{"formula": "Ti(NH2)Cl3(ads) on TiN(100) with N/Ti termination", "xc": "rev-vdW-DF2", "nearest surface N distance from adsorbate Ti [angstrom]": 1.94, "shortest Ti(adsorbate)–Ti(surface) bond length [angstrom]": 2.95, "nearest surface Ti distance from adsorbate Cl [angstrom]": 2.53, "nearest surface Ti distance from adsorbate N [angstrom]": 2.17, "maximum Ti–Cl bond distance in the adsorbate [angstrom]": 2.41, "r(Ti–N) within the adsorbate [angstrom]": 2.06}